Computed values

α-cristobalite SiO2(101) with 4.9 single silanols per nm², band of the torsion of OH bonded to Hf (one mode per cell) at the reacting site after the step Hf-O-H* + HfCl4 → Hf-O-HfCl3* + HCl (earlier: HfCl4 binds at O-H and loses Cl as HCl, then H2O replaces the grafted group's Cl with OH, releasing HCl (three times)), 1.6 nm² cell / r2SCAN+rVV10 (remark: such values missed their lab check in r2SCAN+rVV10; the product may have lower forms; less sure, as it couples to atoms that were held) / band position (harmonic approximation): 350 cm⁻¹
amorphous oxide with a metal composition of In:Ga:Zn = 2:3:1, O atom (bonded to 2 Ga and 1 Zn; to 1 In, 2 Ga and 1 Zn without the defect; 1.92 Å from the defect) at an O vacancy (charge 0; the missing O was bonded to 1 In and 3 Ga; nearest metals In at 1.8 Å, Ga at 2.0 Å, Ga at 2.3 Å, Ga at 2.3 Å and Zn at 3.5 Å) / LAK on r2SCAN geometries (remark: such values missed their lab check; a learned potential made the glass) / ¹⁷O quadrupolar coupling constant C_Q: 4.70 MHz
the gas-phase reaction SiBr2 → SiBr + Br / PBE0-D3(BJ) / d_reactant(Si-Br), leaving ligand: 2.246 angstrom / total Mayer-Wiberg bond order to the leaving ligand: 1.12 / relaxed bond stiffness (inverse compliance) of the bond being cleaved: 195 N/m / Bader charge of the leaving ligand in the reactant: -0.67 e / vertical electronic dissociation energy (unrelaxed fragments): 376 kJ mol⁻¹
gas-phase reaction Sn(SiH3)Cl3 → Sn(SiH3)Cl2 + Cl / CCSD(T)//PBE0-D3(BJ) / bond-breaking enthalpy at 298 K: 357.9 kJ mol⁻¹
Co(0001) with an adatom, added Co atom (originally bonded to 3 Co) carrying 2 acac, 1.31 nm² cell / r2SCAN+rVV10 (remark: a state may be metastable; crowded by its periodic images) / Bader net atomic charge (NAC) of Co: 0.98 e / net Bader charge of all ligands: -2.70 e / outward shift of the Co atom: 0.18 angstrom / shortest bond distance from the Co atom to the surface: 2.32 angstrom / number of bonds anchoring the cobalt atom to the surface that remain: 4
single gas-phase pair of neutral Sc and Te atoms, lowest electronic state found, relative to the separate atoms / scalar-relativistic r2SCAN (remark: not checked against measurements) / two-body interaction energy at 0.25 Å separation: 11136.4 eV / two-body interaction energy at 0.3 Å separation: 7219.8 eV / two-body interaction energy at 0.35 Å separation: 4869.3 eV / two-body interaction energy at 0.4 Å separation: 3420.0 eV / two-body interaction energy at 0.45 Å separation: 2487.6 eV / two-body interaction energy at 0.5 Å separation: 1858.7 eV
model native oxide of Mo: a-MoO3, 4.1 OH nm⁻², reaction O-H* + Hf(NMe2)4 → O-Hf(NMe2)3* + HNMe2 (Hf(NMe2)4 = tetrakis(dimethylamido)hafnium) at a full inhibitor layer of butanethiol (bound by BuSH + OH* → C4H9S* + H2O; 4.1 per nm²), less one molecule per cell,, 1.46 nm² cell, gas at 10 Pa / transition-state theory on optB88-vdW//r2SCAN+rVV10 (remark: not checked against measurements; an upper limit; one patch of a glass that a learned potential made; with estimated vibrations) / log10 of net reaction events per site per second at 150 °C, disregarding competing reactions: 4.1 / log10 of net reaction events per site per second at 250 °C, disregarding competing reactions: 4.1 / log10 of net reaction events per site per second at 350 °C, disregarding competing reactions: 4.0
amorphous InGaZnO4, O atom (neighbours Zn at 1.91 Å (which has 4 O), Zn at 2.06 Å (5 O), In at 2.09 Å (5 O), In at 2.28 Å (6 O)), defect-free, quenched sample 6, 1 eV broadening, energy scale calibrated to ZnO's measured peak / r2SCAN with half a core hole (remark: not checked against measurements; a learned potential made the glass) / oxygen K-edge photoabsorption cross section at peak 1 of 5: 1.17 Mb / O K-edge absorption cross section at the 2nd of 5 peaks: 0.73 Mb / O K-edge absorption cross section at the 3rd of 5 peaks: 0.76 Mb / σ_peak (O K-edge, peak 4 of 5): 0.66 Mb / σ_peak (O K-edge, peak 5 of 5): 0.74 Mb
second transition state in the aqueous cleavage of the Si-Si bond of SiHF2-SiH3 (a cluster model of silicon) by HF2⁻, 3 further explicit waters, etchant at 1 mol/L, associative path; at this point: Si-F forms and H transfer / B3LYP-D4/C-PCM / Si–Si(leaving group) distance: 2.369 angstrom / imaginary frequency magnitude: 187 cm⁻¹ / interatomic distance r(Si-F) for the developing bond: 2.233 angstrom / forming bond–leaving group bond angle: 83 degrees
Ga-substituted SiGe (F-43m, 3.12% Ga occupancy on the Ge site, 7.3×10²⁰ cm⁻³), ordered alloy, periodic array of neutral dopants, at the undoped r2SCAN lattice, no spin-orbit coupling / LAK on r2SCAN geometries (remark: not checked against measurements) / E_VBM − EF of the pure host at equal hole concentration with a homogeneous compensating background charge: 0.289 eV
slab of Si(100)-(2×1) with one NH2 and one H bonded to every dimer, NH2 lining one side of the row and H the other, etch step (*Si)2(*SiH)Si(NH2) + H2O(g) + H2O(g) → (*Si)(*SiH)Si(NH2)(OH) + *SiH + H2O(g) (H2O breaking the Si-Si back bond, with a second H2O as the proton's relay), 1.18 nm² cell / rev-vdW-DF2//r2SCAN+rVV10 (remark: not checked against measurements) / coadsorption energy E_coads of both reactant molecules (negative = bound): -1.10 eV / overall reaction energy (isolated reactants to isolated products): -0.32 eV / reaction energy from separated reactants to separated products at the most favorable site found: -0.43 eV / ΔE (separated reactants → adsorbed products): -0.78 eV / energy required to desorb the volatile reaction product: 0.45 eV
2H-molybdenum disulfide [P6_3/mmc], Ta at an interstitial site, with the pure elements as reservoirs / HSE06 (remark: a lower state may be missing; a hybrid suits this metal reservoir poorly; not checked against measurements) / formation energy ΔEf with the Fermi level at the center of the bandgap: 3.58 eV / favored charge state for the Fermi level at the gap center: 2 e / defect formation energy of the +3 charge state for EF at the valence band edge: 1.98 eV / defect formation energy of the +2 charge state for EF at the valence band edge: 2.13 eV / defect formation energy of the +1 charge state for EF at the valence band edge: 3.18 eV / defect formation energy of the -1 charge state for EF at the valence band edge: 5.51 eV
a-In-Zn-O (cation ratio In:Zn = 1:3), O atom (bonded to 4 Zn; 1.65 Å from the defect) at interstitial H (charge +1; as a hydroxyl; nearest metals Zn at 2.3 Å, Zn at 2.4 Å, Zn at 2.4 Å, Zn at 2.6 Å and Zn at 2.6 Å) / HSE06 on r2SCAN geometries (remark: such values missed their lab check; a learned potential made the glass) / ¹⁷O quadrupolar coupling constant C_Q: 1.64 MHz
freestanding anatase (I41/amd) TiO2 (001) slab with 10 cation layers, bare / r2SCAN+rVV10 (remark: this method missed its lab check) / surface relaxation of the metal-layer spacing d_1,2 compared with the bulk crystal (first layer outermost, mean of both surfaces): -2.8 % / surface relaxation of the metal-layer spacing d_2,3 compared with the bulk crystal (first layer outermost, mean of both surfaces): 0.3 % / surface relaxation of the metal-layer spacing d_3,4 compared with the bulk crystal (first layer outermost, mean of both surfaces): -0.1 % / surface relaxation of the metal-layer spacing d_4,5 compared with the bulk crystal (first layer outermost, mean of both surfaces): -0.2 % / surface relaxation of the metal-layer spacing d_5,6 compared with the bulk crystal (first layer outermost, mean of both surfaces): -0.1 %
F at the coincidence interface of Mo(001) with TiN(001), one solute atom per 0.79 nm², matched at 8:9 surface cells, rotated by 45°, TiN strained by -0.7% and -0.7% / PBEsol (remark: the same calculation in r2SCAN missed its lab check; an idealized interface, with no sites tried inside the TiN) / effect of solute on work of separation, per solute atom, Rice-Wang (positive = cohesion-enhancing, negative = embrittling), Mo-side fracture surface carrying the solute: -2.23 eV
the aqueous cleavage of the Si-Si bond of SiH2-Si on an edge of a ten-atom cage cut from silicon and capped with H, as on a (100) face (a cluster model of silicon) by water, 3 further explicit waters, in pure water, an alternative to the lowest path found, associative path / r2SCAN-D4/SMD//B3LYP-D4 (remark: this method missed its lab check; rough, as a constrained structure stands in for a saddle) / free energy of activation ΔG_act (25 °C, max. rise from reactants or any prior minimum): 124.2 kJ mol⁻¹
gaseous AlF3(OMe2), name: (dimethyl ether)trifluoroaluminium / ωB97X-D3(BJ) / Hirshfeld atomic charge of Al: 0.59 e / Hirshfeld partial charge on each fluorine atom: -0.32 e / Hirshfeld charge on the dimethyl ether ligand: 0.36 e
amorphous Al2O3 with 7.2×10¹⁴ OH/cm², tricarbonyl(trimethylenemethane)ruthenium adsorbed on a full inhibitor layer of (dimethylamino)trimethylsilane (bound by SiMe3(NMe2) + H* → SiC3H9* + C2H7N; 2.7 per nm²), less one molecule per cell,, 1.11 nm² cell / transition-state theory on HSE06-D3(BJ)//r2SCAN+rVV10 (remark: not checked against measurements; one patch of a glass that a learned potential made; the slab has a lower form; with estimated vibrations) / Arrhenius activation energy of molecular desorption at 250 °C: 0.70 eV / lg(k_des/s⁻¹), molecular desorption, T = 150 °C: 9.2 / lg(k_des/s⁻¹), molecular desorption, T = 250 °C: 10.8 / lg(k_des/s⁻¹), molecular desorption, T = 350 °C: 11.9
a-In-Zn-O (cation ratio In:Zn = 2:1), O atom (bonded to 2 In and 1 Zn; 3.09 Å from the defect) at an O vacancy holding one H (charge -1; as H on metal; the missing O was bonded to 3 In; nearest metals In at 2.0 Å, In at 2.0 Å, In at 2.2 Å, In at 3.3 Å and In at 3.8 Å) / r²SCAN (remark: not checked against measurements; a learned potential made the glass; the structure isn't a minimum in HSE06; it may ionize in a larger cell; metals trap two of the electrons, and in HSE06 such forms are almost never as stable as charge +1; includes a lasting rearrangement of the glass; without the cell's charged background, about 0.2 eV higher per unit of positive charge; with the core hole its sign may differ) / initial-state contribution to the O 1s binding energy shift from the average over O atoms in the defect-free film: 0.22 eV / initial-state ΔBE(O 1s) vs. the same atom without the defect: 0.11 eV
Cu on Ru's site in amorphous Ru50Ti50, mean over sites / RPBE on r2SCAN geometries (remark: not checked against measurements; a learned potential made the glass; sites were chosen for an easy hop of the host's atom) / vacancy binding energy, Eb, with a neighbouring Ru vacancy (positive if attractive): -0.15 eV / migration barrier into a neighboring Ru vacancy: 0.41 eV
clean Cu(111), tetrakis(dimethylamido)hafnium adsorbed on a full inhibitor layer of 1-hexyne (bound by BuCCH → C6H9* + ½ H2; 6.1 per nm²), less one molecule per cell,, 1.48 nm² cell / r2SCAN+rVV10 (remark: not checked against measurements; the reference layer relaxed to a lower form) / molecular E_ads, negative for exothermic adsorption: -0.80 eV
amorphous Ta2O5 with 4.7×10¹⁴ OH/cm², reaction Ru(tmm)(CO)3 → Ru(tmm)(CO)2* + CO (Ru(tmm)(CO)3 = tricarbonyl(trimethylenemethane)ruthenium) at a full inhibitor layer of acetic acid (bound by AcOH + OH* → C2H3O2* + H2O; 3.9 per nm²), 1.27 nm² cell, gas at 10 Pa / transition-state theory on rev-vdW-DF2//r2SCAN+rVV10 (remark: not checked against measurements; an unconfirmed saddle; one patch of a glass that a learned potential made; the reference layer relaxed to a lower form; the slab has a lower form; with estimated vibrations) / activation energy for reaction out of the adsorbed state from the Arrhenius equation at 250 °C: 1.79 eV / log10 of the surface reaction rate constant relative to the adsorbed state, k in s⁻¹, T = 250 °C: -4.0 / decadic logarithm of the reverse reaction rate constant, k in s⁻¹, at 250 °C: 8.9 / log10 of the reactive sticking coefficient at 250 °C: -16.4
amorphous In-Ga-Zn oxide (In:Ga:Zn = 3:1:1), Ga atom (bonded to 5 O; 3.62 Å from the defect) at an O vacancy (charge +2; the missing O was bonded to 3 In; nearest metals In at 2.6 Å, In at 2.6 Å, In at 2.7 Å, In at 3.1 Å and In at 3.5 Å) / LAK on r2SCAN geometries (remark: such values missed their lab check; a learned potential made the glass) / ⁷¹Ga quadrupole coupling constant (C_Q): -6.1 MHz
rutile-based superlattice of TiO2 and HfO2 layered parallel to the (001) plane, 1 and 1 cation planes in turn, stress-free, space group Cmm2 / PBEsol (remark: not checked against measurements; its symmetry isn't settled; a negative frequency is imaginary) / lowest Γ-point optical phonon frequency (24-atom cell, no LO-TO splitting): -11 cm⁻¹ / highest zone-centre optical phonon frequency in the 24-atom cell without LO-TO splitting: 812 cm⁻¹